ωB97M-V//ωB97X-D3(BJ) predicts that the gas-phase dissociation HfCpH → HfH + Cp (remark: not checked against measurements; a ground state's spin is unsure; spin-contaminated; a structure keeps a stray imaginary mode) has a bond dissociation energy at 0 K of 4.54 eV. B2GP-PLYP-D3(BJ)//ωB97X-D3(BJ) predicts that gaseous GeFI3 (name: fluorotriiodogermane) (remark: not checked against measurements) has an adiabatic ionization energy of 9.43 eV and an adiabatic electron affinity of 2.45 eV. CCSD(T)//ωB97X-D3(BJ) gives gaseous MoCl(PMe3) (name: chloro(trimethylphosphine)molybdenum) (remark: not checked against measurements; spin-contaminated) a vertical electron affinity of 0.40 eV. RPBE gives interstitial H at the coincidence interface of tetragonal MoSi2(110) with N-terminated TiN(111) (one solute atom per 0.71 nm², with TiN strained 0.9% and 0.6% to fit a 4:9 surface-cell match at 0.1° rotation) (remark: not checked against measurements; an idealized interface, with no sites tried inside the TiN) a segregation energy from an interstitial site in bulk MoSi2 (negative if bound) (most stable site) of -1.34 eV. harmonic transition-state theory on rev-vdW-DF2 gives the surface reaction SiBrI(a) → SiI(a) + Br(a) on the Si termination of hexagonal MoSi2(10-11) (remark: this method missed its lab check on barriers; the surface itself rearranges) a log10 of the forward rate constant in s⁻¹ (200 °C) of 10.5, a log10 of the forward rate constant in s⁻¹ (300 °C) of 10.8, a log10 of the forward rate constant in s⁻¹ (400 °C) of 11.0 and a log10 of the backward rate constant in s⁻¹ (300 °C, per site at unit coverages) of 6.6. DFT (r2SCAN) gives the coincidence interface of Mo(110) with TiN(001) (matched at 12:10 surface cells, rotated by 26.2°, TiN strained by -1.9% and -4.1%) (remark: an idealized interface; the partner is strained, as a thick film wouldn't be) a lowest formation energy of an interfacial Mo vacancy (against bulk Mo) of 1.67 eV and a lowest formation energy of an interfacial Mo interstitial (against bulk Mo) of 1.37 eV. optB88-vdW//rev-vdW-DF2 predicts that α-rhombohedral B (remark: on a k-mesh that can miss the band edges) has a theoretical band gap of 1.57 eV. In experiments on B (phase not stated), the band gap is 1.55 eV (298 K). rev-vdW-DF2 on r2SCAN+rVV10 geometries predicts that the reaction In-O + H2O → In-OH + H-O of one molecule with one In-O bond in a-In2O3 (for the bond with the lowest-energy transition state found) (remark: barely checked against measurements; a learned potential made the glass; probably about 0.2 eV too low, to judge by coupled cluster on molecules; the search is unsure in glasses with a metal; the molecule may have easier ways to react; the attacked bond doesn't fully break) has an activation barrier (from the molecule's lowest state beside the bond) of 0.46 eV. ωB97M-V//PBE0-D3(BJ) gives gaseous Cu(Me-amd) (Me-amd: N,N'-dimethylacetamidinate) a ground-state spin multiplicity of 1. r2SCAN+rVV10 predicts that a MgO(100) slab with 17.0 HF per nm² adsorbed on its originally bare surface (cell area 1.41 nm²) (remark: a rebuilt layer, which a real surface needn't reach) has a mean Bader charge (added H bonded to 1 O) of 0.62 e and a mean H-O bond length (added H bonded to 1 O) of 0.973 Å. ωB97M-V//ωB97X-D3(BJ) gives gaseous InH(NMe3) (name: hydrido(trimethylamine)indium) a change in the cation's energy on relaxing from the neutral's geometry of -0.27 eV. HSE06 on r2SCAN geometries gives an O atom (bonded to 2 Ga and 1 Zn; to 2 Ga and 2 Zn without the defect; 2.62 Å from the defect) at an O vacancy holding one H (charge +1; as H on metal; the missing O was bonded to 1 In, 1 Ga and 1 Zn; nearest metals Ga at 1.8 Å, Zn at 1.9 Å, In at 2.2 Å, Zn at 3.2 Å and Ga at 3.2 Å) in amorphous InGaZnO4 cooled from the melt at 270 K/ps (remark: such values missed their lab check; a learned potential made the glass) a quadrupole coupling C_Q of ¹⁷O of 5.93 MHz. DFT (PBEsol) gives the In_2 cluster on Ru(0001) with a 1/4 ML (2×2) O overlayer in hcp hollow sites (most stable cluster geometry obtained, surface reaction not included) (remark: the same calculation in r2SCAN+rVV10 missed its lab check) a binding energy per atom against isolated adatoms (positive if bound) of 0.11 eV, an energy to detach one atom as an isolated adatom of 0.21 eV and a binding energy per atom against free atoms (positive if bound) of 3.21 eV. ωB97M-V//ωB97X-D3(BJ) predicts that the gas-phase reaction CH3C(O)OH + Si(CH3)(OSiH3)3 → CH4 + Si(OSiH3)3(OC(O)(CH3)) (second reactant: a molecular model of a methyl; surface modeled: a low-k organosilicate) has a Eckart tunneling factor at the highest transition state (100 °C) of 2.8, a Eckart tunneling factor at the highest transition state (200 °C) of 1.8, a Eckart tunneling factor at the highest transition state (300 °C) of 1.5 and a Eckart tunneling factor at the highest transition state (400 °C) of 1.3. DFT (r2SCAN) predicts that an O atom (bonded to 2 Ga and 1 Zn at 1.81 to 2.04 Å) in non-crystalline Ga-Zn oxide of metal composition Ga:Zn = 2:1 (sample 2, generated by quenching, no defect introduced) (remark: such values missed their lab check; a learned potential made the glass) has a quadrupole coupling C_Q of ¹⁷O of 4.02 MHz and a field-gradient asymmetry η of 0.58. hybrid DFT (HSE06) gives O vacancy with added Cl near the amorphous SiO2/amorphous InGaZnO4 interface (in the amorphous InGaZnO4, 6.4 Å away from interface 1) (remark: one site in one model; a nearby site is lower; a lower state of another sort isn't counted; a lower structure may be missing; not checked against measurements) a passivation reaction energy (negative if exothermic) exchanging atoms with Cl2 molecules (Fermi level at mid-gap of amorphous InGaZnO4) of -0.61 eV and a passivation reaction energy (negative if exothermic) from HCl, releasing 1/2 H2 (Fermi level at mid-gap of amorphous InGaZnO4) of 0.37 eV. PBE0-D3(BJ)//ωB97X-D3(BJ) gives the gas-phase dissociative ionization e⁻ + SiCl2(OiPr) → SiCl2⁺ + OiPr + 2 e⁻ (remark: not checked against measurements) a thermochemical threshold energy at 0 K of 12.57 eV. PBEsol on rescaled r2SCAN geometries predicts that interstitial N in V in Im-3m (under 1 bar of N2, if no compound forms) (remark: the same calculation in r2SCAN missed its lab check on heats of solution; run without spin, though r2SCAN would give the crystal moments; beyond the dilute limit, so only a formal value) has a log10 of the solubility in N atoms per host atom (100 °C) of 39.4, a log10 of the solubility in N atoms per host atom (400 °C) of 20.0 and a log10 of the solubility in N atoms per host atom (800 °C) of 11.1. r2SCAN-D4//ωB97X-D3(BJ) predicts that the gas-phase dissociative electron attachment e⁻ + GeH2(NMe2)2 → GeH(NMe2)2⁻ + H (remark: not checked against measurements) has a thermochemical threshold energy at 0 K of 1.68 eV. r2SCAN-D4/SMD//B3LYP-D4 predicts that the aqueous cleavage of the In-P bond of In(OH)2(H2O)-PH2 (a cluster model of InP) by HCl (3 further explicit waters, etchant at 1 mol/L, its parts already together, a path on which the metal first binds the new group) (remark: this method missed its lab check; the change with temperature is unreliable; the metal has fewer neighbors than in many solids, so may react far more easily than its film; the metal may hold too few waters; ωB97M-V's barriers on metals are below measured ones) has a log10 of the Eyring rate per bond in s⁻¹ (80 °C, 1 mol/L of preassociated etchant) of 1.2. scalar-relativistic r2SCAN gives an isolated neutral Al–Xe atom pair (μ < 0 if Xe is δ−, lowest-energy electronic solution found) a dipole moment (2 Å apart) of 4.88 D, a dipole moment (2.2 Å apart) of 4.36 D, a dipole moment (2.4 Å apart) of 3.71 D, a dipole moment (2.6 Å apart) of 3.04 D, a dipole moment (2.8 Å apart) of 2.41 D and a dipole moment (3 Å apart) of 1.85 D. harmonic transition-state theory on optB88-vdW//rev-vdW-DF2 predicts that decomposition of adsorbed CH3C(CH3)CH3 to adsorbed CH3CCH3 and adsorbed CH3 on N/Ti-terminated TiN(100) (remark: the same calculation in rev-vdW-DF2 missed its lab check on barriers) has a log10 of the forward rate constant in s⁻¹ (200 °C) of -7.4, a log10 of the forward rate constant in s⁻¹ (300 °C) of -3.8, a log10 of the forward rate constant in s⁻¹ (400 °C) of -1.2 and a log10 of the backward rate constant in s⁻¹ (300 °C, per site at unit coverages) of 6.8. r2SCAN with semicore states gives a Zn atom (bonded to 4 O at 1.91 to 2.00 Å) (the lower in coupling of 2 such) in a-In–Ga–Zn–O with cation ratio In:Ga:Zn = 4:2:3 (sample 3, generated by quenching, no defect introduced) (remark: such values missed their lab check; a learned potential made the glass; the sign means little, as η is near 1) a quadrupole coupling C_Q of ⁶⁷Zn of 13.3 MHz. DFT (r2SCAN) gives an In atom (with a share of the trapped electrons; neighbours O at 2.17, 2.17, 2.18 and 2.35 Å; nearest metal Zn at 2.91 Å; 5.68 Å from the defect) at interstitial H (charge -1; as a hydroxyl; nearest metals Ga at 2.3 Å, Zn at 2.4 Å, Zn at 2.7 Å, Zn at 2.8 Å and In at 3.0 Å) in amorphous In-Ga-Zn oxide (In:Ga:Zn = 1:3:6) (remark: such values missed their lab check, which had only other elements; a learned potential made the glass; metals trap two of the electrons, and in HSE06 such forms are almost never as stable as charge +1; the sign means little, as η is near 1) a quadrupole coupling C_Q of ¹¹⁵In of 175 MHz and a field-gradient asymmetry η of 0.97. r2SCAN+rVV10//rev-vdW-DF2 predicts that the formation of 2 carbon adatoms from surface-bound C2 on the Al-terminated (100) facet of RuAl (remark: not checked against measurements) has a reaction energy (each species adsorbed separately) of 1.49 eV. optB88-vdW//rev-vdW-DF2 predicts that WO2Cl adsorbed on W(110) (remark: the same calculation in rev-vdW-DF2 missed its lab check) has an adsorption energy (negative if bound) of -5.27 eV and a formation energy (against W(s), HCl(g), H2O(g) and H2(g)) of -3.85 eV. hybrid DFT (HSE06) predicts that a vacant Hf site in ferroelectric orthorhombic HfO2 (lowest-energy configuration for each charge state) (remark: not checked against measurements) has a change in formation energy at a hydrostatic volume change of -1.5% (charge -2, Fermi level at the valence band top) of 111 meV, a change in formation energy at a hydrostatic volume change of +1.5% (charge -2, Fermi level at the valence band top) of -124 meV, a change in formation energy at -2% biaxial strain in the (001) plane (charge -2, Fermi level at the valence band top) of -167 meV, a change in formation energy at +2% biaxial strain in the (001) plane (charge -2, Fermi level at the valence band top) of -51 meV, a change in formation energy at -1% strain under uniaxial stress along [100] (charge -2, Fermi level at the valence band top) of -84 meV and a change in formation energy at +1% strain under uniaxial stress along [100] (charge -2, Fermi level at the valence band top) of 71 meV. PBEsol + spin-orbit coupling + Landauer transport predicts that the asymmetric 50° grain boundary (-3 0 1)/(-5 -1 8) in C11b WSi2 (remark: the same calculation in r2SCAN missed its lab check on pure metals' clean boundaries; a lower structure may exist; sensitive to the cell, as the crystal has few channels) has a specific resistance of 40.9 fΩ m², a mean electron reflection probability (incident from the (-3 0 1) grain) of 84.6 %, a mean electron reflection probability (incident from the (-5 -1 8) grain) of 86.8 % and a Landauer conductance per area of 0.02097 ×10¹⁵ S/m². DFT (r2SCAN) predicts that a Ga atom (bonded to 5 O at 1.86 to 2.03 Å) in amorphous In-Ga-Zn oxide (In:Ga:Zn = 3:1:1) (defect-free, quenched sample 1) (remark: such values missed their lab check; a learned potential made the glass) has a quadrupole coupling C_Q of ⁷¹Ga of -13.8 MHz and a field-gradient asymmetry η of 0.49. DFT (r2SCAN) predicts that Mo (bcc) sigma-5 (310)[001] symmetric tilt boundary containing Sc (preferred segregation site, areal solute density 1/0.78 nm⁻²) has a shortest Sc-Mo distance from the solute of 2.70 Å, a Bader charge of the Sc solute of 1.38 e and a Voronoi volume of the Sc solute of 18.4 Å³. HISS gives interstitial H in amorphous Ga-Zn oxide (Ga:Zn = 5:1) (174-atom sample no. 5, Fermi level at the conduction band minimum, against ½H2) (remark: a learned potential made the glass; the activation energy is too high, to judge by measurements) a lowest formation energy plus long-range migration barrier (charge +1) of 1.51 eV. ωB97M(2) with measured sublimation enthalpies and rev-vdW-DF2's formation energy of the solid predicts that the reaction 2 Ru(C6H6)(chd)(g) + 3 SiH3N(CH3)2(g) → Ru2Si3(s) + 2 C6H6(g) + 3 CH3NCH2(g) + 6 C2H2(g) + 8 H2(g) (chd: 1,3-cyclohexadiene) (remark: the same calculation in ωB97M-V missed its lab check) has a reaction enthalpy at 298 K of 12.59 eV.